Nb₂MoSi₂ (P4/mbm, tetragonal) (compare: mixture) was studied in LDA against the same mixture, where its LDA energy relative to the mixture of competing phases equals 40 meV/atom.

Experimentally, InF3 (R-3c) has a cohesive energy of 4.31 eV per atom (heats of formation). InF₃ (R3̄c, rhombohedral) was studied in the RPA on formation and cohesion (on r2SCAN's orbitals), where its E_coh (RPA) equals 3.85 eV per atom.

Cu2HfO5 (P21) was studied in r2SCAN meta-GGA (remark: the magnetic order is undecided), where its total magnetic moment per atom equals 0.00 μ_B/atom.

B₂AsP (I4̄2d, tetragonal) was studied in AFQMC on cohesion (against r2SCAN), where its change in cohesive energy on going from DFT to auxiliary-field QMC equals -0.02 eV per atom.

Ga₃Br₅ (C2/m, monoclinic) was studied in r2SCAN+rVV10, where its total magnetic moment per atom equals 0.00 μ_B/atom.

Within r2SCAN meta-GGA, a (111) slab of Cs₂AgRhCl₆ (Fm3̄m, cubic) is found to have an ionization potential of 5.66 eV.

La₃ScO₆ (P2₁/m, monoclinic) (non-spin-polarized) was studied in r2SCAN+U, where its formation enthalpy equals -3.80 eV per atom.

Within r2SCAN meta-GGA, a (211) slab of Cd₂Nb₂O₆F (Fd3̄m, cubic) (remark: perhaps lowered by a distortion) is found to have a surface formation energy of 0.81 J m⁻².

Within r2SCAN meta-GGA, CaCuMgVSe4 (R3m) is found to have a formation enthalpy of -1.21 eV per atom.

Li₃C₂Br (Cm, monoclinic) was studied in r2SCAN meta-GGA, where its shear modulus equals 8 GPa and its Young modulus equals 22 GPa.

Within diffusion Monte Carlo on cohesion (with LDA's fixed nodes), HI₂O₅F (P1, triclinic) is found to have a DMC cohesive energy of 2.58 eV per atom.

PtSc2ZrO6 (C2/m) was studied in r2SCAN meta-GGA, where its ρ_calc equals 6.47 g/cm^3 and its crystal binding energy relative to isolated atoms equals 6.70 eV per atom.